Computed values

PtPdFe₂ (P4/mmm, no. 123) / r²SCAN / theoretical density 12.42 g cm⁻³ / signed distance to the hull of all other phases (positive above) 12 meV atom⁻¹ / cohesive energy of the solid 5.01 eV/atom / density of states at the Fermi energy 0.62 per eV per atom
Ga₂HgS₂ (R-3m, no. 166) / r2SCAN+rVV10 / theoretical density 5.87 g cm⁻³ / signed distance to the hull of all other phases (positive above) 12 meV atom⁻¹ / cohesive energy of the solid 3.20 eV/atom
IrAlSr₂S₅ (Pnma, no. 62) / r²SCAN / theoretical density 4.66 g cm⁻³ / signed distance to the hull of all other phases (positive above) 34 meV atom⁻¹ / cohesive energy of the solid 4.82 eV/atom
IrCoO₃ (P6₃/mmc, no. 194) / r2SCAN+U / theoretical density 9.02 g cm⁻³ / signed distance to the hull of all other phases (positive above) 218 meV atom⁻¹ / density of states at the Fermi energy 0.33 per eV per atom
CuInZrTe4 (P3m1) / r2SCAN+rVV10 / theoretical density 6.03 g cm⁻³ / signed distance to the hull of all other phases (positive above) 47 meV atom⁻¹ / cohesive energy of the solid 3.85 eV/atom / density of states at the Fermi energy 0.30 per eV per atom
Hf₃Mg (P4/nmm, no. 129), nonmagnetic calculation / r²SCAN / theoretical density 10.45 g cm⁻³ / cohesive energy of the solid 5.15 eV/atom / density of states at the Fermi energy 0.917 per eV per atom
Al₂GaCuPN₅ (P1, no. 1) / r²SCAN / theoretical density 4.66 g cm⁻³ / signed distance to the hull of all other phases (positive above) 66 meV atom⁻¹ / cohesive energy of the solid 4.99 eV/atom
Re₂Si₃ (I4/mmm, no. 139) / r²SCAN / theoretical density 11.71 g cm⁻³ / cohesive energy of the solid 6.14 eV/atom / density of states at the Fermi energy 0.163 per eV per atom
Mo₃VSe₈ (P-6m2, no. 187) / r2SCAN+rVV10 / theoretical density 6.50 g cm⁻³ / signed distance to the hull of all other phases (positive above) 3 meV atom⁻¹ / cohesive energy of the solid 4.49 eV/atom / density of states at the Fermi energy 0.05 per eV per atom
TiCoLa₂S₅ (Pnma, no. 62) / r2SCAN+rVV10 / theoretical density 5.05 g cm⁻³ / signed distance to the hull of all other phases (positive above) 58 meV atom⁻¹ / cohesive energy of the solid 5.64 eV/atom
In₂K₃ (P4₁32, no. 213) / r²SCAN / theoretical density 2.96 g cm⁻³ / signed distance to the hull of all other phases (positive above) 120 meV atom⁻¹ / cohesive energy of the solid 1.54 eV/atom / density of states at the Fermi energy 0.41 per eV per atom
Mn₂Li₆O₅F₃ (C2/m, no. 12) / r2SCAN+U / theoretical density 3.61 g cm⁻³ / signed distance to the hull of all other phases (positive above) 17 meV atom⁻¹